- (110) TiMnCoGe surface [F-43m], 6.1 Å film: optPBE-vdW (remark: doubtful: it includes the strain energy of another functional's geometry) specific surface energy 2.04 J m-2
- GeSi5 [C222]: HSE06 hybrid DFT calculated maximum gap around the Fermi energy 1.029 eV, calculated gap between the highest occupied and lowest unoccupied levels 1.029 eV
- Hf2SnS4Se2 [P3m1], neutral tin on the hafnium site (Sn_Hf) (next to 3 S and 3 Se), 36-atom cell, from the pure elements: optB88-vdW (remark: doubtful: it includes the strain energy of another functional's geometry) energy of formation 4.46 eV
- Y6RuIn2 [P31m], tin incorporated on the indium sublattice (Sn_In), 1 in 6: DFT (PBEsol) substitution energy E_sub -0.91 eV
- Ba2IrO6 [P6_3mc]: r2SCAN meta-GGA average DOS within approximately ±0.4 eV of the Fermi level 0.618 states/eV per atom
- TiTcPtAl [F-43m]: SevenNet-l3i5 (machine-learned potential) isotropic shear modulus μ (Hill approximation) 39.91 GPa, modulus of elasticity (Hill average) 112.5 GPa, C11 226.3 GPa, C12 199.4 GPa, C44 79.37 GPa, ν_H 0.410
- CuZnF5 [C2/c], neutral fluorine vacancy (V_F) (site 3 of 3), 28-atom cell: WC (remark: not the ground state; doubtful: the moment doesn't fit the electron count, so bands are partly filled on this k-mesh) cell spin magnetic moment 5.543 μ_B, max. atomic spin moment m_s 0.965 μ_B
- GaAlNAs [Cm], neutral aluminum on the arsenic site (Al_As) (next to 1 Al and 3 Ga), 36-atom cell, from the pure elements: HSE06 hybrid DFT (remark: doubtful: it includes the strain energy of another functional's geometry) energy of formation 2.16 eV
- A15 Ta3Si: DFT (PBEsol) volume per atom 16.3 Å3/atom
- MgTi2Nb [P4/mmm], hafnium incorporated on the titanium sublattice (Hf_Ti), 1 in 16: HISS average DOS within approximately ±0.4 eV of the Fermi level 0.895 states/eV per atom
- VFeRh14 [P4/mmm], platinum incorporated on the rhodium sublattice (Pt_Rh) (site 4 of 5), 1 in 28: r2SCAN meta-GGA average DOS within approximately ±0.4 eV of the Fermi level 1.077 states/eV per atom, spin polarization near E_F 1.27 %, cell spin magnetic moment 7.582 μ_B, max. atomic spin moment m_s 3.318 μ_B
- ordered Mg0.5Zn0.5MoO4 [P2]: HSE03 calculated maximum gap around the Fermi energy 3.467 eV, calculated gap between the highest occupied and lowest unoccupied levels 3.467 eV
- LaRu2P2 [I4/mmm]: DFT (PBEsol) volume per atom 17.1 Å3/atom
- ordered Hf0.5Ti0.5TaGe [I4mm]: PET-OMat-S (machine-learned potential) isotropic shear modulus μ (Hill approximation) 57.37 GPa, modulus of elasticity (Hill average) 152.5 GPa, C11 192.5 GPa, C12 164.4 GPa, C13 77.75 GPa, C33 314.8 GPa
- NdRhSi3 [I4mm]: SevenNet-l3i5 (machine-learned potential) volume per atom 17.8 Å3/atom
- NaAg3TiSe4 [P-43m], antimony incorporated on the selenium sublattice (Sb_Se), 1 in 16: HSE06 hybrid DFT calculated maximum gap around the Fermi energy 1.817 eV, calculated gap between the highest occupied and lowest unoccupied levels 0.000 eV
- Y2InSn2 [P4/mbm], (100) surface, 3.9 Å film: HISS calculated band-gap energy 0.00 eV
- In3NSb2 [I-4m2], cadmium incorporated on the indium sublattice (Cd_In) (next to 4 Sb), 1 in 15: HSE06 hybrid DFT average DOS within approximately ±0.4 eV of the Fermi level 0.200 states/eV per atom
- ordered Mg0.25Cd0.75Se0.5Te0.5 [P3m1], neutral tellurium self-interstitial (Te_i), 48-atom cell, from the pure elements: HSE06 hybrid DFT (remark: doubtful: it includes the strain energy of another functional's geometry) energy of formation 1.35 eV
- Li2UN2 [P-3m1], (11-20) surface, 6.9 Å film: PBEsol+D4 specific surface energy 1.59 J m-2
- (11-20) Ba2PtPdGa6 surface [R-3m], 6.5 Å film: WC average DOS within approximately ±0.2 eV of the Fermi level 0.577 states/eV per atom
- (010) BaCaSn surface [Pnma], 7.9 Å film: r2SCAN meta-GGA calculated lowest direct bandgap 0.294 eV
- NbCr6Ge6 [P6/mmm]: r2SCAN meta-GGA formation enthalpy 0.05 eV/atom
- (100) LiSrBi surface [P4/nmm], 7.2 Å film: HSE06 hybrid DFT electron affinity 2.36 eV
- BaNiO3 [P6_3mc], gallium incorporated on the nickel sublattice (Ga_Ni), 1 in 6: DFT (PBEsol) substitution energy E_sub -1.14 eV
- Pb7SnS4Se4 [P2/m]: DFT (PBEsol) calculated gap between the highest occupied and lowest unoccupied levels 0.000 eV
- Co2TiO4 [Imma], neutral O vacancy (next to 3 Co and 1 Ti), 28-atom cell, from the pure elements: DFT (PBEsol) (remark: not the ground state) energy of formation 3.49 eV
- Ag2Zn5Al [I4/mmm], In substituting for Zn (next to 4 Ag, 2 Al and 6 Zn), 1 in 20: HSE06 hybrid DFT substitution energy E_sub 0.40 eV
- MgZn6O7 [Cm]: DD-PBE0 calculated maximum gap around the Fermi energy 3.330 eV, calculated gap between the highest occupied and lowest unoccupied levels 3.330 eV
- V2W [P6_3/mmc]: r2SCAN+SOC average DOS within approximately ±0.4 eV of the Fermi level 0.730 states/eV per atom
- (101) Cd2GeSe4 surface [I-42m], 15.7 Å film: HISS calculated band-gap energy 2.79 eV
- MoReSe4 [Cm], 2D sheet, 1 layer: r2SCAN+D3(BJ) formation enthalpy -0.37 eV/atom